Calculated properties

| Compound | System | Method | Remark | Result |
|---|---|---|---|---|
| gaseous HfCl3(OCH2CF3) | name: trichloro(2,2,2-trifluoroethoxo)hafnium | binary-encounter-Bethe (BEB) theory on G0W0 levels//ωB97X-D3(BJ) | not checked against measurements | peak total electron-impact ionization cross section 22.2 Å²; electron energy at the peak of the ionization cross section 84 eV |
| gaseous Ga(OiPr)2 | name: diisopropoxogallium | binary-encounter-Bethe (BEB) theory on Hartree-Fock orbitals with an ωB97M-V threshold | this method missed its lab check | peak total electron-impact ionization cross section 21.2 Å² |
| gaseous SiH2I | name: iodosilyl radical | binary-encounter-Bethe (BEB) theory on G0W0 levels//ωB97X-D3(BJ) | this method missed its lab check | peak total electron-impact ionization cross section 10.2 Å² |
| gaseous SnEt2Cl2 | name: dichlorodiethyltin | binary-encounter-Bethe (BEB) theory on Hartree-Fock orbitals with an ωB97M-V threshold | this method missed its lab check | peak total electron-impact ionization cross section 20.5 Å² |
| gaseous Co(NH2)(cod) | name: amido(1,5-cyclooctadiene)cobalt | binary-encounter-Bethe (BEB) theory on Hartree-Fock orbitals with an ωB97M-V threshold | not checked against measurements | peak total electron-impact ionization cross section 24.1 Å²; electron energy at the peak of the ionization cross section 80 eV |
| gaseous Ge(CH2tBu)Cl3 | name: trichloro(neopentyl)germane | binary-encounter-Bethe (BEB) theory on Hartree-Fock orbitals with an ωB97M-V threshold | this method missed its lab check | peak total electron-impact ionization cross section 24.1 Å² |
| gaseous MgCp(NEt2) | name: (cyclopentadienyl)(diethylamido)magnesium | binary-encounter-Bethe (BEB) theory on G0W0 levels//ωB97X-D3(BJ) | this method missed its lab check | peak total electron-impact ionization cross section 29.7 Å² |
| gaseous Rh(C5Me5) | name: (pentamethylcyclopentadienyl)rhodium | binary-encounter-Bethe (BEB) theory on G0W0 levels//ωB97X-D3(BJ) | not checked against measurements | peak total electron-impact ionization cross section 37.1 Å²; electron energy at the peak of the ionization cross section 69 eV |